First-principles data

## tetragonal zirconium oxysulfide (P4/nmm), uniaxial strain ε = +3% along [110]
GW (G₀W₀@PBE) results
calculated bandgap: 1.6 eV